Relaxed structures from a DFT study of O3 adsorbed on GaN(10-10), with one F on each top Ga and one H on each top N

They can include metastable forms and reference structures, such as a clean host or a free molecule. Learned potentials proposed many of the starting structures, and made any amorphous part.

A slab (F12Ga48H12N48O3), relaxed in r2SCAN+rVV10 with the first 60 atoms held:
123
Lattice="10.8451 0 0 -4.9375 9.0948 0 0 0 29" pbc="T T F"
F 1.775 0.061 5
F 4.566 1.577 5.001
F 7.358 3.093 5.001
F -0.695 4.609 5
F 2.098 6.124 5
F 4.889 7.641 5
H 8.356 1.256 5.646
H 0.303 2.772 5.646
H 3.095 4.287 5.646
H 5.887 5.803 5.646
H -2.166 7.319 5.646
H 0.626 8.835 5.646
Ga 1.409 0.735 6.594
N 8.537 0.923 6.599
Ga 4.201 2.25 6.594
N 0.484 2.439 6.599
Ga 6.993 3.766 6.594
N 3.276 3.954 6.599
Ga -1.06 5.282 6.594
N 6.068 5.47 6.599
Ga 1.732 6.798 6.594
N -1.985 6.986 6.599
Ga 4.524 8.314 6.594
N 0.807 8.502 6.599
Ga 6.811 0.772 7.478
N 3.098 0.953 7.52
Ga -1.242 2.288 7.478
N 5.89 2.469 7.52
Ga 1.55 3.803 7.478
N -2.163 3.984 7.52
Ga 4.343 5.319 7.478
N 0.629 5.5 7.52
Ga -3.711 6.835 7.478
N 3.421 7.016 7.52
Ga -0.918 8.351 7.478
N -4.632 8.532 7.52
Ga 0 0 9.345
N 7.122 0.199 9.311
Ga 2.792 1.516 9.345
N -0.931 1.714 9.311
Ga 5.585 3.031 9.345
N 1.862 3.23 9.311
Ga -2.469 4.547 9.345
N 4.654 4.746 9.312
Ga 0.324 6.063 9.345
N -3.399 6.262 9.311
Ga 3.116 7.579 9.345
N -0.607 7.777 9.311
Ga 5.423 0 10.237
Ga 8.214 1.516 10.238
Ga 0.162 3.032 10.237
Ga 2.954 4.548 10.237
Ga 5.746 6.063 10.238
Ga -2.307 7.579 10.237
N 1.7 0.198 10.264
N 4.492 1.714 10.264
N 7.284 3.23 10.265
N -0.769 4.745 10.264
N 2.023 6.261 10.264
N 4.816 7.777 10.264
Ga 1.395 0.758 12.095
N 8.519 0.955 12.069
Ga 4.188 2.274 12.095
N 0.465 2.471 12.069
Ga 6.982 3.792 12.095
N 3.258 3.987 12.069
Ga -1.073 5.306 12.096
N 6.05 5.504 12.07
Ga 1.719 6.822 12.096
N -2.003 7.018 12.069
Ga 4.511 8.337 12.096
N 0.789 8.534 12.069
Ga 6.818 0.758 12.987
N 3.094 0.955 13.016
Ga -1.235 2.275 12.988
N 5.891 2.473 13.014
Ga 1.557 3.79 12.987
N -2.164 3.988 13.023
Ga 4.349 5.306 12.987
N 0.628 5.503 13.022
Ga -3.703 6.822 12.988
N 3.419 7.019 13.022
Ga -0.912 8.338 12.986
N 6.21 8.535 13.021
N 7.125 0.192 14.811
Ga 2.784 1.53 14.85
N 9.914 1.711 14.813
Ga 5.579 3.05 14.844
N 1.862 3.226 14.811
N 4.655 4.745 14.812
N -3.396 6.26 14.814
N -0.605 7.772 14.811
Ga 10.836 0.015 14.853
Ga -2.476 4.564 14.855
Ga 0.316 6.077 14.854
Ga 3.108 7.592 14.854
N 1.715 0.166 15.727
Ga 8.223 1.494 15.736
N 4.514 1.686 15.693
Ga 0.174 3.008 15.737
N 7.301 3.199 15.73
Ga 2.967 4.52 15.738
N -0.75 4.712 15.733
Ga 5.758 6.042 15.736
N 2.042 6.227 15.734
Ga -2.294 7.561 15.739
N 4.833 7.745 15.733
Ga 0.492 9.079 15.728
H 1.544 0.501 16.681
H 4.356 1.98 16.663
H 7.114 3.527 16.683
H -0.931 5.046 16.686
H 1.863 6.556 16.688
H 4.652 8.078 16.686
F 8.578 0.824 17.335
F 0.538 2.342 17.335
F 3.31 3.862 17.346
F 6.115 5.371 17.334
F -1.925 6.885 17.333
F 0.836 8.427 17.342
O 3.331 0.714 18.43
O 5.143 1.838 18.735
O 4.192 1.181 19.222

A slab (F12Ga48H12N48O3), relaxed in r2SCAN+rVV10 with the first 60 atoms held:
123
Lattice="10.8451 0 0 -4.9375 9.0948 0 0 0 29" pbc="T T F"
F 1.775 0.061 5
F 4.566 1.577 5.001
F 7.358 3.093 5.001
F -0.695 4.609 5
F 2.098 6.124 5
F 4.889 7.641 5
H 8.356 1.256 5.646
H 0.303 2.772 5.646
H 3.095 4.287 5.646
H 5.887 5.803 5.646
H -2.166 7.319 5.646
H 0.626 8.835 5.646
Ga 1.409 0.735 6.594
N 8.537 0.923 6.599
Ga 4.201 2.25 6.594
N 0.484 2.439 6.599
Ga 6.993 3.766 6.594
N 3.276 3.954 6.599
Ga -1.06 5.282 6.594
N 6.068 5.47 6.599
Ga 1.732 6.798 6.594
N -1.985 6.986 6.599
Ga 4.524 8.314 6.594
N 0.807 8.502 6.599
Ga 6.811 0.772 7.478
N 3.098 0.953 7.52
Ga -1.242 2.288 7.478
N 5.89 2.469 7.52
Ga 1.55 3.803 7.478
N -2.163 3.984 7.52
Ga 4.343 5.319 7.478
N 0.629 5.5 7.52
Ga -3.711 6.835 7.478
N 3.421 7.016 7.52
Ga -0.918 8.351 7.478
N -4.632 8.532 7.52
Ga 0 0 9.345
N 7.122 0.199 9.311
Ga 2.792 1.516 9.345
N -0.931 1.714 9.311
Ga 5.585 3.031 9.345
N 1.862 3.23 9.311
Ga -2.469 4.547 9.345
N 4.654 4.746 9.312
Ga 0.324 6.063 9.345
N -3.399 6.262 9.311
Ga 3.116 7.579 9.345
N -0.607 7.777 9.311
Ga 5.423 0 10.237
Ga 8.214 1.516 10.238
Ga 0.162 3.032 10.237
Ga 2.954 4.548 10.237
Ga 5.746 6.063 10.238
Ga -2.307 7.579 10.237
N 1.7 0.198 10.264
N 4.492 1.714 10.264
N 7.284 3.23 10.265
N -0.769 4.745 10.264
N 2.023 6.261 10.264
N 4.816 7.777 10.264
Ga 1.396 0.758 12.096
N 8.518 0.955 12.069
Ga 4.188 2.274 12.096
N 0.466 2.471 12.068
Ga 6.979 3.79 12.096
N 3.258 3.987 12.068
Ga -1.073 5.305 12.096
N 6.051 5.503 12.069
Ga 1.719 6.822 12.096
N -2.003 7.019 12.069
Ga 4.511 8.338 12.096
N 0.79 8.534 12.069
Ga 6.818 0.758 12.988
N 3.097 0.955 13.02
Ga -1.235 2.275 12.986
N 5.888 2.472 13.021
Ga 1.557 3.791 12.985
N 8.679 3.988 13.021
Ga 4.349 5.307 12.987
N 0.627 5.504 13.02
Ga -3.703 6.822 12.987
N 3.42 7.02 13.022
Ga -0.91 8.336 12.987
N -4.633 8.534 13.021
N 7.123 0.195 14.813
Ga 2.783 1.532 14.85
N 9.914 1.71 14.81
N 1.863 3.227 14.808
N 4.657 4.744 14.81
N -3.396 6.259 14.813
N -0.603 7.772 14.812
Ga -0.009 0.016 14.852
Ga 5.576 3.048 14.852
Ga 8.368 4.561 14.854
Ga 0.317 6.074 14.855
Ga 3.107 7.594 14.855
N 1.717 0.167 15.726
Ga 8.226 1.494 15.736
N 4.507 1.684 15.726
Ga 0.174 3.009 15.735
N 7.3 3.197 15.732
Ga 2.965 4.526 15.732
N -0.754 4.708 15.723
Ga 5.758 6.043 15.735
N 2.045 6.23 15.724
Ga -2.295 7.561 15.73
N 4.834 7.746 15.732
Ga 0.495 9.076 15.734
H 1.537 0.5 16.68
H 4.327 2.015 16.68
H 7.121 3.529 16.686
H -0.904 5.018 16.69
H 1.854 6.521 16.689
H 4.653 8.079 16.684
F 8.587 0.82 17.331
F 0.544 2.322 17.323
F 3.338 3.853 17.326
F 6.129 5.378 17.332
F -1.93 6.936 17.347
F 0.829 8.45 17.355
O 0.56 5.608 18.257
O 0.161 6.312 19.237
O -0.926 6.01 19.756
